Yb2(C2O4)(HPO3)2·4H2O(01-1) surface (space group P-1), outermost layer H, subsurface OH by DFT-r2SCAN => μ_loc (topmost Yb atoms) 0.94 μB
SrMnO(BO3) (space group Pnma), (101) slab, outermost layer O (out of SrO3), subsurface B, SrO2 (out of SrO3) and Sr, from the bulk band edges by r2SCAN+U => ionization energy 4.53 eV
magnesium mercury cadmium selenide (Mg2HgCdSe4) (space group I-42m), substitutional Li impurity at the Cd site (Li_Cd) by DFT-HSE06 => trap level E_t − E_v (+1/−1) 0.52 eV, trap depth E_c − E_t (+1/−1) 1.46 eV
ThCr2Si2-type LaCo2Si2 (space group I4/mmm), (103) surface, ending in Co over Si by DFT-r2SCAN => change in distance of the outermost Co atoms from the slab midplane on relaxation -0.32 Å
CuIn0.5Ga0.5Se2 (space group I-42d), random substitutional alloy by DFT-HSE06 => calculated energy gap 1.02 eV
Ba6RhPd (space group C2/m) by r2SCAN+rVV10 => bulk interlayer spacing 6.76 Å, d_min (interlayer, atom to atom) 4.62 Å
NaCl-type BaTe, substitutional K impurity at the Ba site (K_Ba), under the most favorable growth conditions for the defect by r2SCAN+rVV10 with HSE06 band edges (remark: further charges may be stable) => energy of formation for net charge +1 with the electron chemical potential at the VBM 1.56 eV, energy of formation for net charge 0 with the electron chemical potential at the VBM 0.96 eV, energy of formation for net charge -1 with the electron chemical potential at the VBM 1.16 eV
erbium gold antimonide (Er5Au2Sb) (space group I4/mcm), (110) slab, outermost layer half a plane of Er, subsurface Er2Sb2 and, on the other side, outermost layer half a plane of Er, subsurface Au by DFT-r2SCAN => average surface energy 1.26 J/m², average isotropic surface stress (positive = tensile) 0.9 N/m
strontium niobium oxide (Sr3Nb4O12) (space group Im-3), (211) slab, outermost layer 2 O (out of 3 O), subsurface SrNb2O2 by DFT-r2SCAN => work function φ 4.00 eV
Zn3O(SO4)2 (space group P21/m), substitutional N impurity at the O site (N_O), Wyck. 2e, frac. coords [0.13, 0.25, 0.01] by r2SCAN with HSE06 band edges => trap level E_t − E_v (0/−1) 1.95 eV, trap depth E_c − E_t (0/−1) 3.67 eV
Ag2GeS3 (space group Cmc21), single Ag ↔ Ge site swap, charge: 0 by DFT-r2SCAN => defect formation energy E_form of a closely spaced antisite pair 2.40 eV
Ba3V2O3S4 (space group P63) by DFT-r2SCAN => formation energy -2.42 eV/atom
Ag3AuF8 (space group C222), (011) surface, ending in F over 3 F by DFT-r2SCAN => μ_loc (topmost Ag atoms) 0.25 μB
strontium copper scandium sulfide (SrCuScS3) (space group Cmcm), antisite Sr on the Cu sublattice (Sr_Cu) by DFT-HSE06 => trap level E_t − E_v (+1/0) 1.85 eV, trap depth E_c − E_t (+1/0) 0.04 eV
Ti0.233Zr0.767C (space group Fm-3m), random substitutional alloy by DFT-r2SCAN => mean nearest-neighbor Ti–C bond distance 2.27 Å, mean nearest-neighbor Zr–C bond distance 2.33 Å
magnesium zinc selenide (MgZnSe2) (space group Cm), substitutional F impurity at the Se site (F_Se), 2a position (0.68, 0, 0.55), optimal growth conditions for forming this defect by r2SCAN+rVV10 with HSE06 band edges => formation energy for E_F in the middle of the band gap 1.19 eV
hafnon (HfSiO4), N-Ti pair (N_O–Ti_Hf) by DFT-r2SCAN => E_b (N_O^{•••} + Ti_Hf^{×} → (N_O–Ti_Hf)^{•••}, energy cost of separating the pair) 1.19 eV, E_b (N_O^{••} + Ti_Hf^{×} → (N_O–Ti_Hf)^{••}, energy cost of separating the pair) 0.86 eV, E_b (N_O^{•} + Ti_Hf^{×} → (N_O–Ti_Hf)^{•}, energy cost of separating the pair) 0.49 eV, E_b (N_O^{×} + Ti_Hf^{×} → (N_O–Ti_Hf)^{×}, energy cost of separating the pair) 0.26 eV, E_b (N_O′ + Ti_Hf^{×} → (N_O–Ti_Hf)′, energy cost of separating the pair) 0.60 eV, E_b (N_O′ + Ti_Hf′ → (N_O–Ti_Hf)′′, energy cost of separating the pair) -0.37 eV
Ca2Co6P5 (space group I4/mmm), (103) surface, ending in half a plane of Co over half a plane of P, P, half a plane of Co and P by DFT-r2SCAN => μ_loc (topmost Co atoms) 1.45 μB
strontium manganese niobium oxide (Sr2MnNbO6) (space group I4/m), (110) slab, outermost layer Sr2O2, subsurface O by DFT-r2SCAN => work function φ 1.77 eV
BeSiAsP (space group Cc), antisite Si on the Be sublattice (Si_Be) by r2SCAN with HSE06 band edges (remark: further charges may be stable) => trap level E_t − E_v (+2/+1) 1.36 eV, trap depth E_c − E_t (+2/+1) 0.35 eV, trap level E_t − E_v (+1/0) 1.67 eV, trap depth E_c − E_t (+1/0) 0.04 eV
lithium tantalum oxide (LiTaO3) (space group Pnma), substitutional Ni impurity at the Li site (Ni_Li) by r2SCAN with HSE06 band edges (remark: further charges may be stable) => full width at half maximum of the emission band at 300 K for electron capture at charge +2 0.70 eV
Mg2InPN4 (space group Pmn21), Mg vacancy (V_Mg) by r2SCAN with HSE06 band edges => trap level E_t − E_v (−1/−2) 1.74 eV, trap depth E_c − E_t (−1/−2) 1.47 eV
terbium nitride (TbN) (space group Fm-3m), (100) slab, outermost layer TbN, subsurface TbN by DFT-r2SCAN => surface energy per unit area 1.11 J/m²
lithium niobium oxide (LiNb10O18) (space group P21/c), (010) slab, outermost layer half a plane of O, subsurface Nb, 2 Nb, 2 Nb, LiO8, 2 Nb, 2 Nb, Nb, 10 O and Nb by DFT-r2SCAN => surface energy per unit area 1.32 J/m²
potassium sodium telluride (KNaTe) (space group Pnma), K vacancy (V_K) by r2SCAN+rVV10 with HSE06 band edges (remark: further charges may be stable) => unpaired electron count at charge 0 1, unpaired electron count at charge -1 0.00
Ba2P2S6 (space group P21/c), substitutional Br impurity at the S site (Br_S), crystallographic site 4e at (0.31, 0.53, 0.25), synthesis conditions most favoring the defect by r2SCAN+rVV10 with HSE06 band edges => formation energy for E_F in the middle of the band gap 1.54 eV
ZnP2O6(100) surface (space group Cc), outermost layer half a plane of O, subsurface O and 2 P, from the bulk band edges by DFT-HSE06 => ionization energy 11.56 eV
CdIn4P4Se (space group R3m), antisite P on the Se sublattice (P_Se) by DD-RSH-CAM => trap level E_t − E_v (0/−1) 0.06 eV, trap depth E_c − E_t (0/−1) 1.28 eV
intermetallic SrHgSn(10-12) surface (space group P63mc), outermost layer half a plane of Hg, subsurface Sn by DFT-r2SCAN => work function φ 3.84 eV
strontium lanthanum gallium oxide (SrLaGaO4) (space group I4mm), substitutional N impurity at the O site (N_O), 4b position, fractional coordinates 0, 0.5, 0.15, optimal growth conditions for forming the defect by r2SCAN with HSE06 band edges (remark: further charges may be stable) => formation energy for E_F in the middle of the band gap 2.29 eV
barium aluminum sulfide (BaAl4S7) (space group Pmn21), antisite Al on the S sublattice (Al_S), Wyck. 4b, frac. coords. 0.25 0.17 0.03 by r2SCAN with HSE06 band edges (remark: further charges may be stable) => trap level E_t − E_v (−1/−2) 3.48 eV, trap depth E_c − E_t (−1/−2) 0.67 eV, trap level E_t − E_v (−2/−3) 3.56 eV, trap depth E_c − E_t (−2/−3) 0.59 eV
anti-CdCl2-type Cs2O (space group R-3m), O vacancy by r2SCAN+rVV10 with HSE06 band edges (remark: further charges may be stable) => unpaired electron count at charge +2 0.00, unpaired electron count at charge +1 1